First-principles data

C6H14N8O4S2 in C2/c / r2SCAN+rVV10 / mean Bader basin volume (C): 5.2 Å³ / mean Bader basin volume (H): 2.5 Å³ / mean Bader basin volume (O): 16.4 Å³ / mean Bader basin volume (N): 15.8 Å³ / mean Bader basin volume (S): 30.8 Å³
zinc hexafluorostannate in P-31c, no. 163 / DFT-r2SCAN / mean Bader basin volume (Zn): 8.5 Å³ / mean Bader basin volume (Sn): 9.2 Å³ / mean Bader basin volume (F): 14.2 Å³